Simulation summary

Ti4Nb2CN5(100) in C2/m (13.6 Å thick layer) was studied in HSEsol, where its theoretical E_gap equals 0.00 eV.
Within DFT (LDA), Mg2PbF6(11-20) in P-31m (10.6 Å thick layer) (remark: doubtful: it includes the strain energy of another functional's geometry) is found to have a surface formation energy of 0.79 J/m2.
Within PBEsol+DMFT, bismuth incorporated on the tin sublattice in MnSn2SbO8 in Cmmm (substituted fraction x = 1/4) is found to have a largest long-lived d-shell local moment in the paramagnetic state of 3.953 μ_B and a maximum short-time (τ = 0) d-shell moment of 4.035 μ_B.
Within DFT-r2SCAN, cobalt incorporated on the iridium sublattice in Sc2Ir in Fd-3m (substituted fraction x = 1/8) is found to have an a-axis length of 12.24 angstrom, an average bond length at the dopant site (12 nearest neighbors) of 2.919 angstrom and a ΔV/V (per-atom volumes) of -0.901 %.
A sheet of Ca2SCl2 in R-3m (2 layers) was studied in HSE06+D3, where its VBM depth below vacuum equals 7.80 eV.
Within MACE-MPA-0 (machine-learned potential), TiCo6Al5 in Cmmm is found to have a compression modulus of 190 GPa.
Tungsten incorporated on the arsenic sublattice in Cu3AsS4 in P-43m (substituted fraction x = 1/4) was studied in DFT-r2SCAN, where its a-axis length equals 5.272 angstrom, its average bond length at the dopant site (4 nearest neighbors) equals 2.237 angstrom and its ΔV/V (per-atom volumes) equals 0.704 %.
Hf2TiCrC4(010) in C2/m (7.8 Å thick layer) was studied in DFT-r2SCAN (remark: doubtful), where its work function φ equals 3.60 eV.
Pd2CuIn3 in P4/mmm was studied in HSEsol, where its density of states within about 0.4 eV of the Fermi energy equals 0.235 states/eV per atom.
Gallium incorporated on the zinc sublattice in AgZn2MnS4 in I-42m (substituted fraction x = 1/8) was studied in DFT-r2SCAN, where its a-axis length equals 5.402 angstrom, its unit-cell parameter c equals 11.34 angstrom, its average bond length at the dopant site (4 nearest neighbors) equals 2.298 angstrom and its ΔV/V (per-atom volumes) equals 0.598 %.
Within DFT-PBEsol, V substituting for Fe in CaFeGaO4 in Cmcm (1 in 6) (remark: doubtful: the moment doesn't fit the electron count, so bands are partly filled on this k-mesh) is found to have a total spin magnetic moment of the cell of 3.836 μ_B and a max. atomic spin moment m_s of 3.567 μ_B.
CaMg6Zn6 in P6/mmm was studied in PET-OMAD-S (machine-learned potential) (remark: without LO-TO splitting), where its maximum zone-center phonon frequency (no LO-TO splitting) equals 270 cm⁻¹.